DFT results

r2SCAN ΔSCF on HSE06 geometries predicts that a Si atom (bonded to 4 C at 1.86 to 1.97 Å; 3.0 Å from the defect's centre; 3.8 Å into the 4H-SiC from the interface) at a Si vacancy (charge +2; 2.2 Å into the 4H-SiC from the interface) in a stack of 4H-SiC(11-20) with an overlayer of SiO2 (remark: atoms' shifts narrowly missed their lab check; one small model of the interface; includes a wider rearrangement of the stack; atoms move off their sites; the frozen core made Si's shifts 12% too large in test molecules) has a Si 2p binding energy shift with respect to the average in the interior of defect-free 4H-SiC of 0.96 eV.